Relaxed structures from a DFT study of rock-salt MgO with 2 Be for Mg in 16 formula units; one quasi-random cell, (001) film at -1% biaxial strain

They can include metastable forms, forms that only their symmetry keeps from distorting, and reference structures, such as a clean host or a free molecule. Many lattices were held, and may come from another functional. Learned potentials proposed many of the starting structures, and made any amorphous part.

A crystal, started in the rock salt structure (2 Be, 14 Mg and 16 O atoms), loosely relaxed in PBEsol while clamped as a (001) film:
32
Lattice="4.1897 4.1195 4.1948 4.1195 4.161 -4.2313 -4.1946 4.1659 -4.2361" pbc="T T T"
Mg -0.103 6.303 -6.369
O 2.041 6.414 -6.328
Be 2.346 8.003 -6.017
O 2.054 8.288 -4.424
O -2.075 4.304 -4.269
Mg 2.052 10.386 -4.347
O -0.188 6.205 -4.206
Mg 2.044 6.214 -4.216
O 4.089 6.243 -4.248
Be -1.799 5.827 -3.813
O -2.058 6.236 -2.271
Mg 4.18 6.192 -2.193
O 2.039 6.27 -2.165
O 4.157 8.329 -2.171
Mg 2.077 8.364 -2.162
Mg 0.071 2.063 -2.088
O -0.147 4.137 -2.103
Mg 2.064 4.126 -2.088
O 4.093 4.159 -2.132
Mg 0.002 6.256 -2.103
Mg 4.108 4.157 -0.079
O 4.168 6.24 -0.077
O 0.016 6.259 -0.061
Mg 4.176 8.257 -0.074
O 6.212 8.311 -0.093
Mg 0.042 0.057 0.036
Mg 0.092 4.12 0.006
O 2.082 4.278 -0.026
Mg 2.094 6.304 -0.033
O 6.251 6.214 1.918
Mg 2.118 4.16 2.016
O 4.191 4.155 2.052

A crystal, started in the rock salt structure (2 Be, 14 Mg and 16 O atoms), relaxed in PBEsol while clamped as a (001) film:
32
Lattice="4.1568 4.1217 4.1939 4.1524 4.1588 -4.2304 -4.1617 4.1637 -4.2353" pbc="T T T"
Mg 0.016 8.334 -8.436
O 2.009 6.363 -6.275
O 0.114 8.248 -6.286
Be 1.738 7.959 -5.974
O 2.005 8.235 -4.374
Mg 2.066 10.333 -4.299
O -2.066 4.25 -4.212
O -0.184 6.158 -4.157
Mg 2.07 6.167 -4.169
O 4.101 6.192 -4.195
O 4.145 10.371 -4.242
Be -1.786 5.767 -3.755
O 2.074 10.329 -2.27
O -2.066 6.179 -2.219
O 0.052 4.118 -2.086
Mg 0.012 6.158 -2.053
O 2.078 6.224 -2.115
Mg 4.178 6.192 -2.144
O -0.01 8.283 -2.119
Mg 2.068 8.315 -2.109
O 4.151 8.267 -2.131
Mg 4.061 10.296 -2.128
Mg 0.046 2.091 -2.036
Mg 2.082 4.076 -2.036
Mg 0.049 4.072 -0.028
O 2.077 4.234 0.027
O 4.145 6.192 -0.026
Mg 2.074 6.258 0.019
Mg 4.172 8.209 0.035
O 6.233 8.262 -0.046
Mg 4.063 4.112 0.061
Mg 2.07 4.11 2.068
